When MnPtSb [F-43m] is calculated with DFT (LDA), the E_f is -0.07 eV/atom.